Calculations on Co$_{9}$NbTa$_{2}$ in P-3m1, #164 ([11-20] axis strained uniaxially by +3%) with PBEsol yield a density of states within about 0.4 eV of the Fermi level of 1.119 states/eV per atom, an energy relative to the unstrained cell of 11.51 meV/atom and a uniaxial stress, positive in tension of 10.31 GPa.
With optB88-vdW, we obtain for HfO$_{8}$Si$_{2}$Zr in I-4m2, #119 (-3% isotropic strain within the (001) plane) an energy relative to the unstrained cell of 26.12 meV/atom and a mean in-plane stress, positive in tension of -13.39 GPa.
With PET-OMAD-S (machine-learned potential), we obtain for TaW in Cmmm, #65 ([100] axis strained uniaxially by -3%) an energy relative to the unstrained cell of 9.182 meV/atom and a uniaxial stress, positive in tension of -6.292 GPa.
With r²SCAN, we obtain for Mo$_{2}$SSe$_{3}$ in P3m1, #156 (remark: doubtful: it includes the strain energy of another functional's geometry) a formation energy of -0.78 eV per atom.
With LDA, we obtain for Cd2SSe in Pm an electron effective mass of 0.07 electron masses.
Experimentally, CaF2 (Fm-3m) has a band gap of 12.5 eV. With GW (G₀W₀@PBEsol), we obtain for CaF$_{2}$ in Fm-3m, #225 a calculated band gap of 10.65 eV.
Calculations on KO$_{9}$W$_{3}$ in P6mm, #183 ([0001] axis strained uniaxially by +0.8%) with PBE yield a density of states within about 0.4 eV of the Fermi level of 0.130 states/eV per atom, an energy relative to the unstrained cell of 1.354 meV/atom and a uniaxial stress, positive in tension of 4.073 GPa.
Calculations on InAl5N5Sb in P3m1 with MACE-MPA-0 (machine-learned potential) yield a volume of 13.7 Å³ per atom.
Calculations on O$_{8}$WZn$_{6}$ in Fm-3m, #225 with PBE+U (remark: doubtful) yield a longitudinal speed of sound in a polycrystal of 5.005 km/s, a transverse speed of sound in a polycrystal of 2.484 km/s and an elastic Debye temperature of 368.7 K.
Calculations on Hf$_{3}$O$_{8}$Zr in I-42m, #121 with PBE yield a volume of 11.3 Å³ per atom.
In experiments on O2Ti (phase not stated), the refractive index is 2.584 (single crystal). In experiments on O2Ti (rutile, P42/mnm), the electronic permittivity is 7.37 (weighted mean over directions) and the size of the birefringence is 0.2869 (at 589 nm, 298 K). With PBE, we obtain for O$_{2}$Ti in P4$_{2}$/nmc, #137 a mean electronic relative permittivity of 7.862, a long-wavelength refractive index (mean over directions) of 2.804 and a birefringence (extraordinary less ordinary index) of -0.479.
Calculations on Na3SbO4 in P-43n (+2% biaxial strain in the (111) plane) with PET-OMat-S (machine-learned potential) yield an energy relative to the unstrained cell of 1.649 meV/atom and a mean in-plane stress, positive in tension of 0.895 GPa.
With PBE, we obtain for Cr$_{3}$MnSi$_{4}$ in R3, #146 (+0.8% isotropic strain within the (0001) plane) (remark: doubtful) a largest spin moment on one atom of 1.102 μB.
With PBEsol, we obtain for a two-dimensional crystal of BiSb$_{3}$Se$_{2}$Te$_{4}$ an electron affinity of 4.44 eV.
With PBEsol, we obtain for InN$_{5}$Sc$_{4}$ in R-3m, #166 (-3% isotropic strain within the (0001) plane) a strain normal to the (0001) plane of 1.510 %.
With SevenNet-l3i5 (machine-learned potential), we obtain for Cu$_{4}$Ga$_{3}$InO$_{8}$ in P-3m1, #164 a formation energy of -1.25 eV per atom.
With PBE, we obtain for hexagonal close-packed Ta (remark: without LO-TO splitting) a highest zone-center phonon of 185 cm⁻¹.
Calculations on EuGd$_{4}$O$_{8}$Sr in Pmc2$_{1}$, #26 with PBE+U yield a formation energy of -3.62 eV per atom.
Calculations on Br$_{6}$KNa$_{2}$Sb in P4/m, #83 with r2SCAN+rVV10 yield an electron effective mass of 0.19 electron masses.
Calculations on CdMg$_{2}$Te$_{6}$W in Imm2, #44 with PBEsol yield a lattice constant a of 8.485 Å, a lattice constant b of 8.734 Å, a lattice constant c of 9.839 Å, a density of 5.058 g/cm³, a mean distance to the nearest neighbour of 2.675 Å and a shortest distance from W to another atom of 2.614 Å.
Calculations on VMn2Al in P42/mmc with MACE-MPA-0 (machine-learned potential) yield a transverse speed of sound in a polycrystal of 4.099 km/s and an elastic Debye temperature of 585.8 K.
Calculations on NbSi$_{3}$V$_{4}$ in I4/mcm, #140 (+3.6% isotropic strain within the (001) plane) with PBEsol yield a density of states within about 0.4 eV of the Fermi level of 0.786 states/eV per atom, an energy relative to the unstrained cell of 45.15 meV/atom and a mean in-plane stress, positive in tension of 14.17 GPa.
With PET-MAD-S 1.6 (machine-learned potential), we obtain for GeSbSn$_{2}$ in Cm, #8 a bulk modulus of 54 GPa.
Calculations on Sb2TlP3 in P-6m2 with PBEsol yield a calculated band gap of 0.00 eV.